Crystal & Space group & Case & Theory & Remark & Result \\
\hline
tetragonal WSi2 & - & (001) slab, film 7.8 angstroms in thickness & PBEsol & - & average nearest-neighbor distance 2.545 Å; slab thickness between the outermost nuclei 6.351 Å; shortest nearest-neighbor distance 2.542 Å \\
CsGaS2-mC16 & - & (001) slab, film 8.3 angstroms in thickness & PBE & - & average nearest-neighbor distance 2.580 Å; slab thickness between the outermost nuclei 7.340 Å; shortest nearest-neighbor distance 2.141 Å \\
CoAl & No. 166 & (10-10) slab, film 3.9 angstroms in thickness & PBEsol & - & average nearest-neighbor distance 2.348 Å; slab thickness between the outermost nuclei 2.700 Å; shortest nearest-neighbor distance 2.319 Å \\
rock-salt CaSe & - & (001) slab, film 17.9 angstroms in thickness & PBE & - & average nearest-neighbor distance 2.951 Å; slab thickness between the outermost nuclei 15.00 Å; shortest nearest-neighbor distance 2.899 Å \\
ScIn3 & - & (111) thin film, ~13 Å thick, outermost In replaced by Mg & PBEsol & - & average nearest-neighbor distance 3.057 Å; thickness t measured between outermost atomic centres 10.45 Å; substituent–host NN distance in the slab 3.163 Å \\
Mg3Se2S & No. 36 & (010) slab, film 7.2 angstroms in thickness & PBEsol & - & average nearest-neighbor distance 2.432 Å; slab thickness between the outermost nuclei 5.330 Å; shortest nearest-neighbor distance 2.330 Å \\
Ru3Ni & Cmc21 & (110) surface, 9.0 Å film & PBE & - & average nearest-neighbor distance 2.532 Å; slab thickness between the outermost nuclei 7.630 Å; shortest nearest-neighbor distance 2.463 Å \\
MnGe & No. 198 & (001) slab, film 4.7 angstroms in thickness & PBEsol & - & average nearest-neighbor distance 2.383 Å; slab thickness between the outermost nuclei 3.069 Å; shortest nearest-neighbor distance 2.332 Å \\
MnFeAl2Sn2 & P-4m2 & (001) surface, 17.9 Å film & PBEsol & - & average nearest-neighbor distance 2.555 Å; slab thickness between the outermost nuclei 15.84 Å; shortest nearest-neighbor distance 2.429 Å \\
Ca2N & No. 166 & (11-20) slab, film 7.1 angstroms in thickness & PBEsol & - & average nearest-neighbor distance 2.218 Å; slab thickness between the outermost nuclei 5.363 Å; shortest nearest-neighbor distance 2.174 Å \\
FeB-type HfSi & - & (100) slab, film 13.6 angstroms in thickness & PBEsol & - & average nearest-neighbor distance 2.551 Å; slab thickness between the outermost nuclei 12.05 Å; shortest nearest-neighbor distance 2.424 Å \\
PtNiSi2 & No. 26 & (010) slab, film 11.6 angstroms in thickness & PBEsol & - & average nearest-neighbor distance 2.312 Å; slab thickness between the outermost nuclei 10.26 Å; shortest nearest-neighbor distance 2.260 Å \\
Mg3ZnO4 & No. 166 & (11-20) slab, film 4.5 angstroms in thickness & PBEsol & - & average nearest-neighbor distance 2.036 Å; slab thickness between the outermost nuclei 2.937 Å; shortest nearest-neighbor distance 1.982 Å \\
CoPt & C2/m & (001) surface, 17.7 Å film & PBEsol & - & average nearest-neighbor distance 2.541 Å; slab thickness between the outermost nuclei 16.20 Å; shortest nearest-neighbor distance 2.509 Å \\
CoNiSi4 & No. 166 & (11-20) slab, film 5.7 angstroms in thickness & PBEsol & - & average nearest-neighbor distance 2.291 Å; slab thickness between the outermost nuclei 3.827 Å; shortest nearest-neighbor distance 2.274 Å \\
ScTaFe2 & Fm-3m & (110) surface, 6.4 Å film & PBEsol & doubtful & average nearest-neighbor distance 2.531 Å; slab thickness between the outermost nuclei 4.789 Å; shortest nearest-neighbor distance 2.460 Å \\